Computed values

## Mn at the Σ11 (113)[1-10] symmetric tilt grain boundary in fcc Ir, substituting for Ir, 1.17 solute atoms per nm²
r2SCAN results
shortest Mn-Ir distance: 2.53 Å
Bader charge of the Mn solute: 1.00 e
expansion normal to the boundary, relative to the clean one: -0.01 Å
magnetic moment of the Mn solute: 3.46 μB